{"compound": "MnPt2Cu6", "space_group": "C2/m", "method": "DFT (r2SCAN)", "bulk modulus B [GPa]": 175}